compound; space group; system; method; electron work function [eV]
FeB-type TiSi (001); -; slab thickness = 10.0 Å; GGA-PBE; 4.08
Au2CuSn3; P-3m1; (10-10) surface, 11.1 Å film; GGA-PBE; 4.31